monoclinic Zn3Cd2S5 (space group Cm), neutral interstitial Zn, 30-atom cell, from the pure elements by PBE => E_f 2.23 eV
W2MoGeSi5 (space group I4mm), neutral Mo-on-Si antisite (site 3 of 5), 36-atom cell, from the pure elements by PBE (remark: doubtful: it includes the strain energy of another functional's geometry) => E_f 3.44 eV
tetragonal FeTaSb (space group I-4m2), neutral vacant Ta site, under -0.5% of biaxial strain in the (001) plane (on the ordered crystal's own axes), 24-atom cell, from the pure elements by MACE-MPA-0 (machine-learned potential) => E_f 1.67 eV
trigonal TiTa2Hf2Se10 (space group P3m1), neutral vacant Se site (site 9 of 10), 45-atom cell, from the pure elements by rev-vdW-DF2 (remark: doubtful: it includes the strain energy of another functional's geometry) => E_f 2.82 eV
monoclinic Ge4SSe2Te (space group Pm), neutral antisite Ge on the Te sublattice, 32-atom cell, from the pure elements by rVV10 => E_f 1.47 eV
monoclinic NbHf3TiC5 (space group Cm), neutral vacant Hf site (site 3 of 3), 30-atom cell, from the pure elements by SCAN (remark: doubtful: it includes the strain energy of another functional's geometry) => E_f 9.30 eV
rhombohedral FeCrO3 (space group R-3), neutral antisite Fe on the Cr sublattice, 40-atom cell, from the pure elements by r2SCAN => E_f 1.86 eV
monoclinic GeSi5 (space group C2/m), neutral vacant Ge site, 36-atom cell, Ge-rich by LDA => E_f 3.11 eV